First-principles data

r2SCAN+rVV10//rev-vdW-DF2 predicts that CH3C(CH3)C(CH3)CH3(ads) → CH3C(CH2)C(CH3)CH3(ads) + H(ads) on the Ru(10-15) surface (remark: not checked against measurements) has a ΔrE for separately adsorbed species of -0.68 eV. r2SCAN-D4//ωB97X-D3(BJ) predicts that the gas-phase silylation Ni(acac)2 + Si2H6 → Ni(SiH3)(acac) + SiH3OC(CH3)(CHC(CH3)(O)) (acac: acetylacetonate) (remark: not checked against measurements; the saddle lies below the separated products; a ground state's spin is unsure) has an activation enthalpy at 298 K relative to the separated reactants on the triplet surface of 73.4 kJ mol⁻¹.